formula	system	theory	remark	log10(net TOF / s⁻¹) at 150 °C, without competing reactions	log10(net TOF / s⁻¹) at 250 °C, without competing reactions	log10(net TOF / s⁻¹) at 350 °C, without competing reactions
a-HfO2 with a surface OH coverage of 6.7 per nm²	reaction O-H* + ZrCl4 → O-ZrCl3* + HCl at a full inhibitor layer of aniline (bound by aniline + OH* → C6H6N* + H2O; 4.2 per nm²), less one molecule per cell,, 1.19 nm² cell, gas at 10 Pa	transition-state theory on r2SCAN+rVV10	not checked against measurements; one patch of a glass that a learned potential made; with estimated vibrations	-1.6	1.2	2.5
Ru (0001), bare	reaction CoCp2 → Co(C5H5)* + C5H5* (CoCp2 = bis(cyclopentadienyl)cobalt) at a full inhibitor layer of acetic acid (bound by AcOH → C2H3O2* + ½ H2; 7.6 per nm²), 1.57 nm² cell, gas at 10 Pa	transition-state theory on optB88-vdW//r2SCAN+rVV10	not checked against measurements; an inhibitor lifts off the surface, over an unknown barrier; from a constrained structure, not a true saddle; includes a rearrangement of the surface; the final products' energy is unknown; the inhibitors move aside, over an unknown barrier; with estimated vibrations	-53.5	-43.5	-36.7